Relaxed structures from a DFT study of a neutral Te atom on Ge's site in clean Ge(001)-2×1, strained by −3.0% in its plane

They can include metastable forms and reference structures, such as a clean host or a free molecule. Learned potentials proposed many of the starting structures, and made any amorphous part.

A slab (Ge111H16Te), relaxed in r2SCAN+rVV10 with the first 32 atoms held:
128
Lattice="10.975 0 0 0 10.975 0 0 0 32.5" pbc="T T F"
H 3.304 0.56 6
H 8.791 0.56 6
H 4.928 2.184 6
H 10.415 2.184 6
H 0.56 3.304 6
H 6.047 3.304 6
H 2.184 4.928 6
H 7.671 4.928 6
H 3.304 6.047 6
H 8.791 6.047 6
H 4.928 7.671 6
H 10.415 7.671 6
H 0.56 8.791 6
H 6.047 8.791 6
H 2.184 10.415 6
H 7.671 10.415 6
Ge 4.116 1.372 7.026
Ge 9.603 1.372 7.026
Ge 1.372 4.116 7.026
Ge 6.859 4.116 7.026
Ge 4.116 6.859 7.026
Ge 9.603 6.859 7.026
Ge 1.372 9.603 7.026
Ge 6.859 9.603 7.026
Ge 0 0 8.47
Ge 5.487 0 8.47
Ge 2.744 2.744 8.47
Ge 8.231 2.744 8.47
Ge 0 5.487 8.47
Ge 5.487 5.487 8.47
Ge 2.744 8.231 8.47
Ge 8.231 8.231 8.47
Ge 1.372 1.372 9.903
Ge 6.859 1.372 9.911
Ge 4.116 4.115 9.911
Ge 9.604 4.115 9.903
Ge 1.372 6.859 9.911
Ge 6.859 6.86 9.903
Ge 4.116 9.603 9.903
Ge 9.603 9.603 9.911
Ge 2.743 0 11.341
Ge 0 2.744 11.341
Ge 8.232 5.488 11.338
Ge 5.488 8.231 11.341
Ge 8.231 -0.001 11.355
Ge 5.487 2.744 11.358
Ge 2.744 5.487 11.356
Ge 0 8.231 11.357
Ge 4.107 1.366 12.793
Ge 9.609 1.377 12.79
Ge 1.366 4.109 12.792
Ge 6.868 4.123 12.79
Ge 4.122 6.865 12.791
Ge 9.596 6.852 12.79
Ge 1.378 9.609 12.791
Ge 6.852 9.598 12.792
Ge 0.007 0.007 14.233
Ge 2.729 2.731 14.239
Ge 8.245 2.756 14.232
Ge 5.497 5.494 14.232
Ge 10.968 5.481 14.233
Ge 2.758 8.245 14.234
Ge 8.217 8.217 14.234
Ge 5.477 10.967 14.235
Ge 6.859 1.379 15.647
Ge 4.118 4.112 15.649
Ge 1.375 6.864 15.648
Ge 9.601 9.598 15.647
Ge 1.367 1.365 15.709
Ge 9.61 4.114 15.704
Ge 6.85 6.86 15.707
Ge 4.117 9.607 15.71
Ge 5.481 2.737 17.089
Ge 2.75 5.491 17.076
Ge 0.008 8.238 17.082
Ge 8.224 10.973 17.072
Ge 0.001 2.742 17.167
Ge 8.228 5.483 17.15
Ge 5.482 8.232 17.17
Ge 2.742 10.974 17.167
Ge 9.632 6.882 18.545
Ge 9.573 1.33 18.56
Ge 4.14 1.394 18.58
Ge 1.428 4.129 18.561
Ge 6.828 4.092 18.561
Ge 4.069 6.842 18.578
Ge 1.35 9.573 18.58
Ge 6.874 9.648 18.568
Ge 5.498 0.027 20.039
Ge 8.132 2.647 19.999
Ge 2.816 2.8 20.039
Ge 5.424 5.43 20.008
Ge 0.079 5.549 19.975
Ge 8.319 8.314 19.983
Ge 10.945 10.945 20.015
Ge 2.685 8.185 20.051
Ge 9.706 3.998 21.208
Ge 6.744 7.017 21.241
Ge 1.385 1.383 21.348
Ge 4.106 9.581 21.4
Ge 6.819 1.351 21.608
Ge 4.128 4.132 21.623
Ge 1.363 6.828 21.604
Ge 9.617 9.624 21.579
Ge 2.718 0.001 22.801
Ge 0.007 2.723 22.804
Te 8.195 5.46 22.789
Ge 5.435 8.213 22.879
Ge 5.496 2.752 23.119
Ge 2.768 5.517 23.112
Ge 10.947 8.213 23.063
Ge 8.194 10.935 23.061
Ge 3.938 1.395 24.43
Ge 9.556 1.482 24.387
Ge 1.387 3.98 24.421
Ge 1.524 9.521 24.423
Ge 4.248 6.871 24.508
Ge 6.903 9.411 24.472
Ge 9.437 7.041 24.646
Ge 6.774 4.149 24.725
Ge 0.69 0.657 25.229
Ge 10.217 4.767 25.211
Ge 4.76 10.239 25.223
Ge 8.608 3.087 26.032
Ge 3.142 8.535 26.023
Ge 2.328 2.36 26.085
Ge 5.847 5.91 26.14
Ge 7.715 7.817 26.206

A slab (Ge111H16Te), relaxed in r2SCAN+rVV10 with the first 32 atoms held:
128
Lattice="10.975 0 0 0 10.975 0 0 0 32.5" pbc="T T F"
H 3.304 0.56 6
H 8.791 0.56 6
H 4.928 2.184 6
H 10.415 2.184 6
H 0.56 3.304 6
H 6.047 3.304 6
H 2.184 4.928 6
H 7.671 4.928 6
H 3.304 6.047 6
H 8.791 6.047 6
H 4.928 7.671 6
H 10.415 7.671 6
H 0.56 8.791 6
H 6.047 8.791 6
H 2.184 10.415 6
H 7.671 10.415 6
Ge 4.116 1.372 7.026
Ge 9.603 1.372 7.026
Ge 1.372 4.116 7.026
Ge 6.859 4.116 7.026
Ge 4.116 6.859 7.026
Ge 9.603 6.859 7.026
Ge 1.372 9.603 7.026
Ge 6.859 9.603 7.026
Ge 0 0 8.47
Ge 5.487 0 8.47
Ge 2.744 2.744 8.47
Ge 8.231 2.744 8.47
Ge 0 5.487 8.47
Ge 5.487 5.487 8.47
Ge 2.744 8.231 8.47
Ge 8.231 8.231 8.47
Ge 1.372 1.372 9.904
Ge 6.86 1.372 9.911
Ge 4.116 4.116 9.908
Ge 9.603 4.115 9.905
Ge 1.372 6.86 9.911
Ge 6.859 6.859 9.904
Ge 4.115 9.603 9.905
Ge 9.603 9.603 9.91
Ge 2.743 0 11.343
Ge 0 2.743 11.343
Ge 8.231 5.488 11.343
Ge 5.488 8.231 11.343
Ge 5.486 2.746 11.353
Ge 2.746 5.486 11.353
Ge 10.974 8.232 11.355
Ge 8.232 10.974 11.355
Ge 4.111 1.368 12.79
Ge 9.611 1.373 12.794
Ge 1.368 4.111 12.79
Ge 6.862 4.122 12.791
Ge 4.122 6.862 12.791
Ge 9.597 6.856 12.793
Ge 1.373 9.611 12.794
Ge 6.856 9.597 12.793
Ge 0.005 0.005 14.248
Ge 2.73 2.731 14.233
Ge 8.239 2.751 14.227
Ge 5.497 5.497 14.24
Ge 10.971 5.483 14.232
Ge 2.751 8.24 14.228
Ge 8.223 8.224 14.239
Ge 5.483 10.971 14.232
Ge 1.372 1.372 15.712
Ge 6.872 1.367 15.657
Ge 4.11 4.111 15.652
Ge 9.605 4.114 15.689
Ge 1.366 6.873 15.657
Ge 6.861 6.861 15.71
Ge 4.114 9.606 15.69
Ge 9.598 9.598 15.673
Ge 8.232 0 17.113
Ge 5.49 2.74 17.08
Ge 2.74 5.491 17.079
Ge -0.001 8.232 17.113
Ge 10.958 2.738 17.158
Ge 8.253 5.494 17.152
Ge 5.494 8.253 17.152
Ge 2.738 10.958 17.158
Ge 6.875 4.06 18.545
Ge 4.06 6.874 18.546
Ge 4.185 1.349 18.555
Ge 9.587 1.339 18.598
Ge 1.349 4.184 18.554
Ge 9.633 6.877 18.596
Ge 1.339 9.587 18.598
Ge 6.877 9.633 18.596
Ge 2.635 2.636 19.876
Ge 5.579 5.578 19.9
Ge 8.214 2.713 20.039
Ge 2.713 8.214 20.039
Ge 8.263 8.263 20.026
Ge 5.52 0.018 20.078
Ge 0.018 5.519 20.078
Ge 10.935 10.935 20.071
Ge 9.592 4.1 21.432
Ge 6.888 6.888 21.447
Ge 4.1 9.593 21.431
Ge 1.357 1.358 21.468
Ge 6.899 1.356 21.585
Te 4.102 4.101 21.601
Ge 1.356 6.899 21.585
Ge 9.585 9.586 21.602
Ge 10.962 2.752 22.878
Ge 8.232 5.476 22.858
Ge 5.475 8.232 22.857
Ge 2.752 10.963 22.876
Ge 10.964 8.24 23.107
Ge 8.24 10.964 23.108
Ge 5.641 2.597 23.273
Ge 2.597 5.64 23.273
Ge 4.11 1.187 24.528
Ge 9.755 1.331 24.481
Ge 1.188 4.11 24.529
Ge 6.859 4.298 24.515
Ge 9.628 6.707 24.463
Ge 4.299 6.856 24.514
Ge 6.708 9.626 24.462
Ge 1.332 9.755 24.479
Ge 8.925 3.408 25.389
Ge 7.559 7.557 25.358
Ge 3.41 8.925 25.384
Ge 2.071 2.07 25.457
Ge 0.36 0.359 26.154
Ge 10.583 5.14 26.16
Ge 5.872 5.87 26.184
Ge 5.14 10.581 26.158

A slab (Ge111H16Te, net moment 1 μB), relaxed in r2SCAN+rVV10 with the first 32 atoms held:
128
Lattice="10.975 0 0 0 10.975 0 0 0 32.5" pbc="T T F"
H 3.304 0.56 6
H 8.791 0.56 6
H 4.928 2.184 6
H 10.415 2.184 6
H 0.56 3.304 6
H 6.047 3.304 6
H 2.184 4.928 6
H 7.671 4.928 6
H 3.304 6.047 6
H 8.791 6.047 6
H 4.928 7.671 6
H 10.415 7.671 6
H 0.56 8.791 6
H 6.047 8.791 6
H 2.184 10.415 6
H 7.671 10.415 6
Ge 4.116 1.372 7.026
Ge 9.603 1.372 7.026
Ge 1.372 4.116 7.026
Ge 6.859 4.116 7.026
Ge 4.116 6.859 7.026
Ge 9.603 6.859 7.026
Ge 1.372 9.603 7.026
Ge 6.859 9.603 7.026
Ge 0 0 8.47
Ge 5.487 0 8.47
Ge 2.744 2.744 8.47
Ge 8.231 2.744 8.47
Ge 0 5.487 8.47
Ge 5.487 5.487 8.47
Ge 2.744 8.231 8.47
Ge 8.231 8.231 8.47
Ge 1.372 1.372 9.903
Ge 6.859 1.372 9.912
Ge 4.116 4.116 9.908
Ge 9.603 4.115 9.905
Ge 1.372 6.859 9.912
Ge 6.859 6.859 9.903
Ge 4.115 9.603 9.905
Ge 9.603 9.603 9.909
Ge 2.741 0 11.343
Ge 0 2.741 11.343
Ge 8.23 5.488 11.342
Ge 5.488 8.23 11.342
Ge 5.485 2.745 11.354
Ge 2.745 5.485 11.354
Ge 10.973 8.232 11.355
Ge 8.232 10.973 11.355
Ge 4.109 1.368 12.79
Ge 9.611 1.372 12.793
Ge 1.368 4.109 12.79
Ge 6.862 4.121 12.791
Ge 4.121 6.862 12.791
Ge 9.595 6.856 12.792
Ge 1.372 9.611 12.793
Ge 6.856 9.595 12.792
Ge 0.004 0.004 14.248
Ge 2.728 2.728 14.237
Ge 8.237 2.748 14.226
Ge 5.497 5.497 14.241
Ge 10.967 5.479 14.228
Ge 2.748 8.237 14.226
Ge 8.222 8.222 14.242
Ge 5.479 10.967 14.228
Ge 1.369 1.369 15.716
Ge 6.868 1.361 15.651
Ge 4.111 4.111 15.652
Ge 9.603 4.111 15.688
Ge 1.361 6.868 15.651
Ge 6.86 6.86 15.713
Ge 4.111 9.603 15.688
Ge 9.598 9.598 15.674
Ge 5.487 2.733 17.075
Ge 2.733 5.487 17.075
Ge 10.973 8.226 17.11
Ge 8.226 10.973 17.11
Ge 10.951 2.734 17.16
Ge 8.25 5.487 17.152
Ge 5.487 8.25 17.152
Ge 2.734 10.951 17.16
Ge 6.872 4.05 18.542
Ge 4.05 6.871 18.542
Ge 4.178 1.349 18.553
Ge 9.577 1.336 18.599
Ge 1.349 4.178 18.553
Ge 9.63 6.872 18.594
Ge 1.336 9.577 18.599
Ge 6.872 9.63 18.594
Ge 2.629 2.629 19.882
Ge 5.56 5.56 19.886
Ge 8.199 2.704 20.048
Ge 2.704 8.199 20.048
Ge 8.257 8.257 20.02
Ge 5.511 0.016 20.074
Ge 0.016 5.511 20.074
Ge 10.927 10.927 20.061
Ge 9.6 4.083 21.423
Ge 6.872 6.872 21.422
Ge 4.083 9.6 21.423
Ge 1.343 1.343 21.464
Ge 6.879 1.351 21.592
Te 4.092 4.092 21.605
Ge 1.351 6.879 21.592
Ge 9.578 9.578 21.592
Ge 8.21 5.449 22.828
Ge 5.449 8.209 22.828
Ge 10.953 2.734 22.878
Ge 2.734 10.952 22.879
Ge 10.955 8.233 23.095
Ge 8.233 10.955 23.095
Ge 5.598 2.559 23.293
Ge 2.558 5.598 23.293
Ge 9.627 6.678 24.435
Ge 6.678 9.627 24.435
Ge 4.028 1.193 24.544
Ge 9.762 1.293 24.482
Ge 1.193 4.027 24.544
Ge 6.853 4.263 24.49
Ge 4.263 6.853 24.49
Ge 1.292 9.762 24.482
Ge 7.52 7.52 25.238
Ge 8.928 3.387 25.356
Ge 3.387 8.928 25.356
Ge 2.137 2.137 25.754
Ge 10.572 5.112 26.133
Ge 5.857 5.857 26.136
Ge 5.112 10.572 26.133
Ge 0.333 0.333 26.188

A slab (Ge111H16Te), relaxed in r2SCAN+rVV10 with the first 32 atoms held:
128
Lattice="10.975 0 0 0 10.975 0 0 0 32.5" pbc="T T F"
H 3.304 0.56 6
H 8.791 0.56 6
H 4.928 2.184 6
H 10.415 2.184 6
H 0.56 3.304 6
H 6.047 3.304 6
H 2.184 4.928 6
H 7.671 4.928 6
H 3.304 6.047 6
H 8.791 6.047 6
H 4.928 7.671 6
H 10.415 7.671 6
H 0.56 8.791 6
H 6.047 8.791 6
H 2.184 10.415 6
H 7.671 10.415 6
Ge 4.116 1.372 7.026
Ge 9.603 1.372 7.026
Ge 1.372 4.116 7.026
Ge 6.859 4.116 7.026
Ge 4.116 6.859 7.026
Ge 9.603 6.859 7.026
Ge 1.372 9.603 7.026
Ge 6.859 9.603 7.026
Ge 0 0 8.47
Ge 5.487 0 8.47
Ge 2.744 2.744 8.47
Ge 8.231 2.744 8.47
Ge 0 5.487 8.47
Ge 5.487 5.487 8.47
Ge 2.744 8.231 8.47
Ge 8.231 8.231 8.47
Ge 1.372 1.372 9.904
Ge 6.859 1.372 9.912
Ge 4.115 4.115 9.908
Ge 9.603 4.116 9.905
Ge 1.371 6.86 9.912
Ge 6.859 6.859 9.904
Ge 4.116 9.604 9.905
Ge 9.603 9.603 9.91
Ge 2.743 0 11.343
Ge 0 2.743 11.343
Ge 8.231 5.489 11.343
Ge 5.488 8.231 11.343
Ge 5.485 2.745 11.353
Ge 2.745 5.486 11.354
Ge 10.974 8.232 11.356
Ge 8.232 10.974 11.355
Ge 4.109 1.369 12.792
Ge 9.609 1.375 12.793
Ge 1.369 4.109 12.792
Ge 6.863 4.12 12.79
Ge 4.12 6.863 12.79
Ge 9.594 6.858 12.794
Ge 1.375 9.609 12.793
Ge 6.858 9.595 12.794
Ge 0.007 0.008 14.239
Ge 2.734 2.734 14.241
Ge 8.235 2.748 14.232
Ge 5.501 5.501 14.233
Ge 10.966 5.481 14.227
Ge 2.749 8.236 14.232
Ge 8.226 8.226 14.248
Ge 5.481 10.967 14.228
Ge 1.37 1.37 15.711
Ge 6.865 1.359 15.658
Ge 4.121 4.121 15.653
Ge 9.6 4.117 15.69
Ge 1.359 6.865 15.656
Ge 6.859 6.859 15.713
Ge 4.117 9.602 15.69
Ge 9.608 9.608 15.673
Ge 8.232 -0.001 17.114
Ge 5.492 2.741 17.081
Ge 2.741 5.491 17.079
Ge -0.001 8.231 17.112
Ge 10.952 2.738 17.152
Ge 8.248 5.494 17.159
Ge 5.494 8.249 17.158
Ge 2.738 10.954 17.153
Ge 4.172 1.356 18.547
Ge 1.357 4.171 18.545
Ge 9.573 1.354 18.597
Ge 6.883 4.047 18.557
Ge 4.048 6.882 18.554
Ge 9.62 6.892 18.599
Ge 1.355 9.572 18.595
Ge 6.894 9.619 18.599
Ge 2.653 2.654 19.9
Ge 5.596 5.597 19.877
Ge 5.522 0.019 20.04
Ge 0.019 5.518 20.039
Ge 10.944 10.941 20.025
Ge 8.215 2.712 20.08
Ge 2.714 8.213 20.077
Ge 8.273 8.27 20.072
Ge 1.346 1.341 21.445
Ge 9.618 4.131 21.434
Ge 4.136 9.612 21.429
Ge 6.878 6.871 21.47
Ge 6.879 1.332 21.588
Te 4.134 4.128 21.601
Ge 1.336 6.874 21.585
Ge 9.624 9.619 21.603
Ge 0.007 2.756 22.857
Ge 8.25 5.48 22.881
Ge 5.486 8.244 22.875
Ge 2.762 10.974 22.853
Ge 10.97 8.241 23.108
Ge 8.248 10.967 23.108
Ge 5.641 2.595 23.276
Ge 2.597 5.636 23.274
Ge 3.94 1.372 24.511
Ge 9.583 1.525 24.463
Ge 1.378 3.934 24.513
Ge 7.052 4.122 24.533
Ge 9.459 6.897 24.483
Ge 4.135 7.041 24.527
Ge 6.908 9.45 24.48
Ge 1.53 9.578 24.459
Ge 0.682 0.676 25.35
Ge 10.292 4.825 25.404
Ge 4.823 10.275 25.375
Ge 6.169 6.158 25.473
Ge 2.368 2.36 26.179
Ge 8.632 3.09 26.161
Ge 7.884 7.877 26.155
Ge 3.097 8.621 26.154

A slab (Ge111H16Te, net moment 1 μB), relaxed in r2SCAN+rVV10 with the first 32 atoms held:
128
Lattice="10.975 0 0 0 10.975 0 0 0 32.5" pbc="T T F"
H 3.304 0.56 6
H 8.791 0.56 6
H 4.928 2.184 6
H 10.415 2.184 6
H 0.56 3.304 6
H 6.047 3.304 6
H 2.184 4.928 6
H 7.671 4.928 6
H 3.304 6.047 6
H 8.791 6.047 6
H 4.928 7.671 6
H 10.415 7.671 6
H 0.56 8.791 6
H 6.047 8.791 6
H 2.184 10.415 6
H 7.671 10.415 6
Ge 4.116 1.372 7.026
Ge 9.603 1.372 7.026
Ge 1.372 4.116 7.026
Ge 6.859 4.116 7.026
Ge 4.116 6.859 7.026
Ge 9.603 6.859 7.026
Ge 1.372 9.603 7.026
Ge 6.859 9.603 7.026
Ge 0 0 8.47
Ge 5.487 0 8.47
Ge 2.744 2.744 8.47
Ge 8.231 2.744 8.47
Ge 0 5.487 8.47
Ge 5.487 5.487 8.47
Ge 2.744 8.231 8.47
Ge 8.231 8.231 8.47
Ge 1.372 1.372 9.903
Ge 6.859 1.372 9.912
Ge 4.115 4.115 9.908
Ge 9.603 4.116 9.905
Ge 1.372 6.859 9.912
Ge 6.859 6.859 9.903
Ge 4.116 9.603 9.905
Ge 9.603 9.603 9.909
Ge 2.743 0.001 11.342
Ge 0.001 2.743 11.342
Ge 8.231 5.49 11.343
Ge 5.49 8.231 11.343
Ge 8.233 -0.001 11.356
Ge 5.486 2.746 11.354
Ge 2.746 5.486 11.354
Ge -0.001 8.233 11.356
Ge 4.11 1.369 12.791
Ge 9.611 1.376 12.792
Ge 1.369 4.11 12.791
Ge 6.863 4.122 12.79
Ge 4.122 6.863 12.79
Ge 9.595 6.859 12.793
Ge 1.376 9.611 12.792
Ge 6.859 9.595 12.793
Ge 0.009 0.009 14.241
Ge 2.734 2.734 14.241
Ge 8.239 2.752 14.228
Ge 5.502 5.502 14.238
Ge 10.969 5.483 14.226
Ge 2.752 8.239 14.228
Ge 8.227 8.227 14.248
Ge 5.483 10.969 14.226
Ge 1.371 1.371 15.713
Ge 6.869 1.363 15.651
Ge 4.12 4.12 15.653
Ge 9.603 4.12 15.688
Ge 1.363 6.869 15.651
Ge 6.862 6.862 15.717
Ge 4.12 9.603 15.688
Ge 9.608 9.608 15.673
Ge 8.234 0.006 17.11
Ge 5.498 2.743 17.076
Ge 2.743 5.498 17.076
Ge 0.005 8.234 17.11
Ge 10.956 2.744 17.152
Ge 8.255 5.497 17.161
Ge 5.496 8.255 17.161
Ge 2.744 10.956 17.152
Ge 4.181 1.359 18.542
Ge 1.359 4.18 18.542
Ge 9.576 1.359 18.593
Ge 6.882 4.053 18.553
Ge 4.053 6.881 18.553
Ge 9.63 6.895 18.599
Ge 1.359 9.576 18.593
Ge 6.895 9.63 18.599
Ge 2.672 2.671 19.886
Ge 5.603 5.603 19.882
Ge 5.529 0.033 20.048
Ge 0.033 5.528 20.048
Ge 10.95 10.95 20.02
Ge 8.216 2.72 20.074
Ge 2.72 8.216 20.074
Ge 8.28 8.28 20.061
Ge 1.36 1.359 21.422
Ge 9.608 4.148 21.423
Ge 4.148 9.608 21.423
Ge 6.889 6.889 21.463
Ge 6.881 1.353 21.592
Te 4.14 4.14 21.606
Ge 1.353 6.881 21.592
Ge 9.629 9.629 21.591
Ge 2.782 0.022 22.829
Ge 0.023 2.782 22.829
Ge 8.256 5.498 22.877
Ge 5.499 8.256 22.877
Ge 10.974 8.253 23.096
Ge 8.253 10.974 23.096
Ge 5.674 2.634 23.293
Ge 2.634 5.674 23.293
Ge 9.581 1.553 24.437
Ge 1.553 9.581 24.436
Ge 3.969 1.379 24.49
Ge 1.379 3.969 24.49
Ge 7.041 4.204 24.542
Ge 9.445 6.939 24.482
Ge 4.204 7.041 24.542
Ge 6.939 9.446 24.481
Ge 0.71 0.71 25.248
Ge 10.279 4.845 25.357
Ge 4.845 10.279 25.357
Ge 6.101 6.101 25.745
Ge 2.374 2.374 26.136
Ge 8.636 3.121 26.133
Ge 3.121 8.635 26.133
Ge 7.904 7.904 26.19

A slab (Ge111H16Te), relaxed in r2SCAN+rVV10 with the first 32 atoms held:
128
Lattice="10.975 0 0 0 10.975 0 0 0 32.5" pbc="T T F"
H 3.304 0.56 6
H 8.791 0.56 6
H 4.928 2.184 6
H 10.415 2.184 6
H 0.56 3.304 6
H 6.047 3.304 6
H 2.184 4.928 6
H 7.671 4.928 6
H 3.304 6.047 6
H 8.791 6.047 6
H 4.928 7.671 6
H 10.415 7.671 6
H 0.56 8.791 6
H 6.047 8.791 6
H 2.184 10.415 6
H 7.671 10.415 6
Ge 4.116 1.372 7.026
Ge 9.603 1.372 7.026
Ge 1.372 4.116 7.026
Ge 6.859 4.116 7.026
Ge 4.116 6.859 7.026
Ge 9.603 6.859 7.026
Ge 1.372 9.603 7.026
Ge 6.859 9.603 7.026
Ge 0 0 8.47
Ge 5.487 0 8.47
Ge 2.744 2.744 8.47
Ge 8.231 2.744 8.47
Ge 0 5.487 8.47
Ge 5.487 5.487 8.47
Ge 2.744 8.231 8.47
Ge 8.231 8.231 8.47
Ge 1.372 1.372 9.902
Ge 6.86 1.372 9.912
Ge 4.116 4.116 9.91
Ge 9.603 4.116 9.905
Ge 1.372 6.86 9.912
Ge 6.859 6.859 9.901
Ge 4.116 9.603 9.905
Ge 9.604 9.604 9.91
Ge 2.742 0.002 11.341
Ge 0.002 2.743 11.341
Ge 8.229 5.49 11.341
Ge 5.489 8.229 11.341
Ge 8.234 0.001 11.356
Ge 5.488 2.745 11.356
Ge 2.745 5.488 11.355
Ge 0.001 8.234 11.356
Ge 4.108 1.37 12.791
Ge 9.612 1.377 12.794
Ge 1.37 4.108 12.791
Ge 6.865 4.122 12.792
Ge 4.122 6.865 12.792
Ge 9.594 6.858 12.789
Ge 1.377 9.612 12.794
Ge 6.858 9.593 12.789
Ge 0.012 0.012 14.243
Ge 2.737 2.737 14.242
Ge 8.243 2.754 14.234
Ge 5.496 5.496 14.237
Ge 10.962 5.478 14.222
Ge 2.754 8.243 14.234
Ge 8.231 8.23 14.244
Ge 5.477 10.961 14.222
Ge 6.859 1.362 15.636
Ge 1.362 6.86 15.637
Ge 1.375 1.375 15.714
Ge 4.119 4.119 15.663
Ge 9.612 4.115 15.7
Ge 6.862 6.862 15.701
Ge 4.115 9.611 15.701
Ge 9.61 9.61 15.672
Ge 8.234 0.019 17.096
Ge 5.491 2.723 17.078
Ge 2.725 5.493 17.078
Ge 8.24 5.491 17.149
Ge 0.019 8.236 17.098
Ge 2.752 0.004 17.167
Ge 0.004 2.752 17.166
Ge 5.492 8.24 17.15
Ge 6.874 4.052 18.541
Ge 4.056 6.872 18.544
Ge 4.147 1.4 18.583
Ge 9.578 1.367 18.584
Ge 1.401 4.148 18.58
Ge 9.652 6.865 18.569
Ge 1.37 9.577 18.587
Ge 6.864 9.654 18.57
Ge 5.353 5.348 19.879
Ge 5.532 0.055 20.046
Ge 2.788 2.79 20.026
Ge 0.057 5.535 20.042
Ge 8.374 8.375 19.969
Ge 10.948 10.949 20.002
Ge 8.201 2.715 20.064
Ge 2.72 8.201 20.068
Ge 1.369 1.379 21.361
Ge 9.645 4.114 21.39
Ge 4.107 9.652 21.402
Te 6.828 6.856 21.469
Ge 6.862 1.379 21.602
Ge 4.125 4.125 21.588
Ge 1.378 6.864 21.602
Ge 9.651 9.653 21.619
Ge 2.761 0.075 22.807
Ge 0.063 2.774 22.806
Ge 8.277 0.054 23.088
Ge 5.516 2.782 23.072
Ge 8.501 5.378 23.089
Ge 2.784 5.52 23.07
Ge 0.054 8.28 23.086
Ge 5.358 8.534 23.131
Ge 4.006 1.42 24.405
Ge 9.614 1.591 24.435
Ge 1.428 4.004 24.403
Ge 1.585 9.618 24.438
Ge 7 4.085 24.523
Ge 4.069 7.003 24.541
Ge 9.574 7.004 24.567
Ge 7.011 9.583 24.587
Ge 0.753 0.757 25.23
Ge 6.232 6.242 25.263
Ge 10.402 4.905 25.42
Ge 4.917 10.413 25.454
Ge 2.428 2.425 26.063
Ge 8.69 3.172 26.138
Ge 3.163 8.701 26.15
Ge 7.902 7.895 26.18

A slab (Ge111H16Te), relaxed in r2SCAN+rVV10 with the first 32 atoms held:
128
Lattice="10.975 0 0 0 10.975 0 0 0 32.5" pbc="T T F"
H 3.304 0.56 6
H 8.791 0.56 6
H 4.928 2.184 6
H 10.415 2.184 6
H 0.56 3.304 6
H 6.047 3.304 6
H 2.184 4.928 6
H 7.671 4.928 6
H 3.304 6.047 6
H 8.791 6.047 6
H 4.928 7.671 6
H 10.415 7.671 6
H 0.56 8.791 6
H 6.047 8.791 6
H 2.184 10.415 6
H 7.671 10.415 6
Ge 4.116 1.372 7.026
Ge 9.603 1.372 7.026
Ge 1.372 4.116 7.026
Ge 6.859 4.116 7.026
Ge 4.116 6.859 7.026
Ge 9.603 6.859 7.026
Ge 1.372 9.603 7.026
Ge 6.859 9.603 7.026
Ge 0 0 8.47
Ge 5.487 0 8.47
Ge 2.744 2.744 8.47
Ge 8.231 2.744 8.47
Ge 0 5.487 8.47
Ge 5.487 5.487 8.47
Ge 2.744 8.231 8.47
Ge 8.231 8.231 8.47
Ge 1.372 1.372 9.902
Ge 6.859 1.372 9.911
Ge 4.116 4.116 9.91
Ge 9.603 4.115 9.905
Ge 1.372 6.859 9.911
Ge 6.859 6.859 9.901
Ge 4.115 9.603 9.905
Ge 9.603 9.603 9.911
Ge 2.742 0.001 11.342
Ge 0.001 2.742 11.342
Ge 8.229 5.489 11.341
Ge 5.489 8.229 11.341
Ge 8.233 0.001 11.356
Ge 5.487 2.744 11.355
Ge 2.744 5.487 11.355
Ge 0.001 8.233 11.356
Ge 4.107 1.369 12.791
Ge 9.611 1.377 12.794
Ge 1.369 4.107 12.791
Ge 6.865 4.122 12.791
Ge 4.122 6.864 12.791
Ge 9.595 6.857 12.789
Ge 1.377 9.611 12.794
Ge 6.857 9.595 12.789
Ge 0.01 0.01 14.242
Ge 2.734 2.734 14.242
Ge 8.243 2.756 14.233
Ge 5.493 5.493 14.236
Ge 10.963 5.478 14.225
Ge 2.756 8.243 14.233
Ge 8.228 8.228 14.239
Ge 5.478 10.963 14.225
Ge 6.859 1.367 15.639
Ge 1.367 6.86 15.638
Ge 1.372 1.372 15.714
Ge 4.115 4.115 15.663
Ge 9.612 4.115 15.703
Ge 6.86 6.86 15.698
Ge 4.115 9.612 15.703
Ge 9.606 9.606 15.667
Ge 8.236 0.019 17.09
Ge 5.487 2.724 17.083
Ge 2.724 5.487 17.081
Ge 8.236 5.493 17.149
Ge 0.019 8.236 17.09
Ge 5.493 8.237 17.149
Ge 2.75 0.003 17.168
Ge 0.003 2.75 17.168
Ge 6.873 4.053 18.545
Ge 4.053 6.873 18.544
Ge 4.144 1.397 18.587
Ge 9.577 1.362 18.583
Ge 1.398 4.144 18.586
Ge 9.659 6.862 18.562
Ge 1.363 9.576 18.583
Ge 6.862 9.659 18.562
Ge 5.332 5.333 19.886
Ge 8.396 8.396 19.949
Ge 5.528 0.046 20.049
Ge 2.783 2.783 20.033
Ge 0.048 5.527 20.047
Ge 10.952 10.951 20.006
Ge 8.193 2.702 20.061
Ge 2.703 8.193 20.061
Ge 1.37 1.373 21.378
Ge 9.632 4.101 21.388
Te 6.845 6.849 21.419
Ge 4.099 9.632 21.39
Ge 6.858 1.37 21.605
Ge 4.114 4.114 21.605
Ge 1.37 6.858 21.605
Ge 9.656 9.657 21.625
Ge 2.77 0.059 22.816
Ge 0.056 2.773 22.817
Ge 8.271 0.048 23.094
Ge 5.51 2.767 23.082
Ge 8.458 5.381 23.06
Ge 2.765 5.509 23.081
Ge 0.048 8.272 23.093
Ge 5.374 8.461 23.069
Ge 4.009 1.398 24.422
Ge 9.605 1.588 24.443
Ge 1.398 4.009 24.424
Ge 1.586 9.606 24.442
Ge 7.002 4.063 24.528
Ge 4.057 6.999 24.534
Ge 9.575 6.952 24.544
Ge 6.952 9.576 24.547
Ge 0.757 0.759 25.226
Ge 6.234 6.237 25.235
Ge 10.455 4.946 25.587
Ge 4.946 10.456 25.588
Ge 2.426 2.426 26.052
Ge 8.681 3.162 26.147
Ge 7.894 7.893 26.113
Ge 3.159 8.684 26.147
